At the PBE level, AuGe₂ in Fm-3m shows a DOS near EF (about ±0.2 eV) of 0.515 states/eV per atom and a mean Fermi velocity ⟨vF⟩ of 8.633 10⁵ m/s.
According to r²SCAN, Mo₂WTa in P2/m (-2% biaxial strain in the (001) plane) has a DOS near EF (about ±0.2 eV) of 0.396 states/eV per atom and a mean Fermi velocity ⟨vF⟩ of 7.666 10⁵ m/s.
According to SCAN, CdMnO₂ in P4/mmm (remark: not the ground state) has a DOS near EF (about ±0.2 eV) of 0.053 states/eV per atom, a spin polarization ratio near the Fermi energy of 87.56 % and a largest on-site spin moment of 4.578 μ_B.
According to revPBE, Al₂Ni in P-3m1 has a DOS near EF (about ±0.2 eV) of 0.405 states/eV per atom and a mean Fermi velocity ⟨vF⟩ of 6.117 10⁵ m/s.
At the LDA level, Co₆PtFe in P4/mmm shows a DOS near EF (about ±0.2 eV) of 1.378 states/eV per atom, a spin polarization ratio near the Fermi energy of -40.08 % and a largest on-site spin moment of 2.388 μ_B.
According to LDA, Bi2Te3-type In₂Te₃ in R-3m (on the lattice of Sb2Te3) has a DOS near EF (about ±0.2 eV) of 0.470 states/eV per atom.
According to revPBE+D3, Cd₄CuAs₃ in P-6m2 (at 1 GPa) has a DOS near EF (about ±0.2 eV) of 0.312 states/eV per atom.
According to r²SCAN, Hf3CoPd2Ge3 in Amm2 (+0.75% shear strain between [010] and [100]) has a DOS near EF (about ±0.2 eV) of 0.555 states/eV per atom.
At the PBEsol level, CuNi₃WTa in R3m shows a DOS near EF (about ±0.2 eV) of 1.207 states/eV per atom.
According to PBE, MoNaSe₃ in Pm-3m has a DOS near EF (about ±0.2 eV) of 0.711 states/eV per atom.
At the r²SCAN level, a freestanding sheet of NbSe₂ shows a DOS near EF (about ±0.2 eV) of 0.895 states/eV per atom.
According to MS2, Co₆VTa in P-6m2 (at 12 GPa) has a DOS near EF (about ±0.2 eV) of 0.667 states/eV per atom.
At the PBE level, AuAg in Pm (+1.5% shear strain between [010] and [001]) shows a DOS near EF (about ±0.2 eV) of 0.256 states/eV per atom.
At the WC level, CaZn2 in Imma shows a DOS near EF (about ±0.2 eV) of 0.500 states/eV per atom.
According to PBE, NbTiN₂ in P4/mmm (-1.5% biaxial strain in the (001) plane) has a DOS near EF (about ±0.2 eV) of 0.464 states/eV per atom, a mean Fermi velocity ⟨vF⟩ of 7.668 10⁵ m/s, an E_strain of 10.49 meV/atom and a mean biaxial stress (tension positive) of -10.76 GPa.
At the PBEsol level, RuMoWB₂ in Cmmm shows a DOS near EF (about ±0.2 eV) of 0.731 states/eV per atom.
According to PBE, CrCa₂O₄ in I4/mmm (+3% biaxial strain in the (001) plane) has a DOS near EF (about ±0.2 eV) of 0.507 states/eV per atom, a spin polarization ratio near the Fermi energy of 99.59 %, a largest on-site spin moment of 1.829 μ_B, an E_strain of 16.47 meV/atom and a mean biaxial stress (tension positive) of 6.685 GPa.
According to r²SCAN, NiPd in P4/nmm has a DOS near EF (about ±0.2 eV) of 0.839 states/eV per atom, a mean Fermi velocity ⟨vF⟩ of 3.728 10⁵ m/s, a spin polarization ratio near the Fermi energy of -57.17 % and a largest on-site spin moment of 0.851 μ_B.
At the PBE level, TaMo2 in Fmmm shows a DOS near EF (about ±0.2 eV) of 0.524 states/eV per atom and a mean Fermi velocity ⟨vF⟩ of 7.441 10⁵ m/s.
According to revPBE, Nb₂TaCN₂ in Immm has a DOS near EF (about ±0.2 eV) of 0.427 states/eV per atom.
According to optB88-vdW, PbTe3S in Cm (remark: doubtful) has a DOS near EF (about ±0.2 eV) of 0.227 states/eV per atom.
According to TPSS, PtNiAl3 in P3m1 has a DOS near EF (about ±0.2 eV) of 0.216 states/eV per atom.
According to PBE+D3, Sn₂Cu₃Ag₃ in Pmm2 has a DOS near EF (about ±0.2 eV) of 0.268 states/eV per atom.
According to LAK, HfGeN₂ in P4/mmm has a DOS near EF (about ±0.2 eV) of 0.313 states/eV per atom and a mean Fermi velocity ⟨vF⟩ of 7.398 10⁵ m/s.
At the r²SCAN+SOC level, Cu6Ir3Pt in P-6m2 (at 8 GPa) shows a DOS near EF (about ±0.2 eV) of 0.808 states/eV per atom.
According to PBEsol, VCa₃CAs₂ in P-6m2 has a DOS near EF (about ±0.2 eV) of 0.575 states/eV per atom, a spin polarization ratio near the Fermi energy of 23.67 % and a largest on-site spin moment of 1.881 μ_B.
According to r²SCAN, Ta₂HfC₃ in Immm has a DOS near EF (about ±0.2 eV) of 0.261 states/eV per atom.
At the PBE level, Co₉Fe in Amm2 (at 1.5 GPa) shows a DOS near EF (about ±0.2 eV) of 0.928 states/eV per atom, a spin polarization ratio near the Fermi energy of -65.12 % and a largest on-site spin moment of 2.489 μ_B.
At the PBE level, V₂TaCN₂ in Amm2 shows a DOS near EF (about ±0.2 eV) of 0.609 states/eV per atom.
According to PBEsol, MoGeSi in P4/mmm (+1.5% biaxial strain in the (001) plane, other dimensions held) has a DOS near EF (about ±0.2 eV) of 0.144 states/eV per atom, an E_strain of 8.802 meV/atom and a mean biaxial stress (tension positive) of 6.834 GPa.
At the PBE level, cubic SnNb₃ shows a DOS near EF (about ±0.2 eV) of 1.482 states/eV per atom.
At the PBE level, NiPdGeSi in P4mm shows a DOS near EF (about ±0.2 eV) of 0.313 states/eV per atom and a mean Fermi velocity ⟨vF⟩ of 6.360 10⁵ m/s.